{"compound": "gaseous RuF3Cl⁻", "system": "quartet, anion of: chlorotrifluororuthenium", "method": "ωB97X-D3(BJ)", "widest F–Ru–F angle [°]": 178}